{"formula": "4H-silicon carbide", "case": "Ag_Si defect, 4H crystal, h site of the Si sublattice, uncharged defects, spin 2S = 3, n_def = 1×10²⁰ cm⁻³", "xc": "PBEsol (partly with r2SCAN force constants) + T-matrix and Boltzmann transport", "remark": "the same calculation in r2SCAN missed its lab check; leaves out scattering by the defect's spin or reorientation; from a small supercell, whose images affect the defect strongly", "average defect scattering rate of 2 THz phonons from the force-constant difference alone [ns⁻¹]": 0.23, "average defect scattering rate of 3 THz phonons from the force-constant difference alone [ns⁻¹]": 1.3, "average defect scattering rate of 4 THz phonons from the force-constant difference alone [ns⁻¹]": 5.1, "average defect scattering rate of 6 THz phonons from the force-constant difference alone [ns⁻¹]": 120, "average defect scattering rate of 8 THz phonons from the force-constant difference alone [ns⁻¹]": 110, "average defect scattering rate of 12 THz phonons from the force-constant difference alone [ns⁻¹]": 88}